Calculated properties

At the r2SCAN+rVV10, for one domain at 0 K level, Zn2NO3Cl3 (space group C2, no. 5) shows an absolute c-axis piezoelectric strain coefficient d33 of 0.0 pC/N.